Calculated properties

LuScNb2O8 (space group Cm) by HSE06 -> mean atomic volume 14.2 Å^3/atom
Pt2IBr3 (space group P1), -2% biaxial strain in the (001) plane by r²SCAN (remark: without LO-TO splitting) -> highest Γ-point phonon frequency 239 1/cm
Ti3TaNb2W3Al3 (space group Imm2), +2% biaxial strain in the (001) plane by HSE06 -> E_strained − E_unstrained 9.196 meV/atom, average in-plane stress (tensile positive) 4.513 GPa
NiPd3Ag (space group C2/c) by EAM (force field) -> Voigt–Reuss–Hill shear modulus 44.65 GPa, Young's modulus (Voigt–Reuss–Hill average) 123.0 GPa, highest Gamma-point phonon wavenumber of the calculated cell 222.2 1/cm, alloy formation enthalpy from the Immm parent compounds Pd4Ag and Ni4Ag 18.05 meV/atom, Hill-averaged Poisson ratio 0.378, isotropic aggregate VP 4.532 km/s
Sc2SnO5 (space group Cmc21) by HSE12 -> theoretical direct gap Eg,dir 4.092 eV, hole effective mass (harmonic mean over directions) 3.220 m_e
ZrTa2Rh9 (space group P-3m1), +2% uniaxial strain along [11-20] by r²SCAN -> mean atomic volume 14.8 Å^3/atom
Ni2AuCd (space group P4/mmm) by PBEsol (remark: without LO-TO splitting) -> highest Γ-point phonon frequency 231 1/cm
Hg4Zn2S3Se3 (space group P3m1), -2.25% biaxial strain in the (0001) plane, other dimensions held by PBEsol -> softest optical mode frequency at q = 0 (negative if unstable) 12.28 1/cm